Simulation summary

+0.5% strained F-Si(O)(O)-S-Si-OH dimer by VASP (PBE, half hole) → O(1s) core-electron binding energy shift -0.07 eV, Si 2p XPS shift of the right-hand atom 1.40 eV
Ir$_{3}$Te$_{2}$Se$_{6}$ [R-3] by DFT (PBEsol) → ΔE$_{f}$ -0.28 eV/atom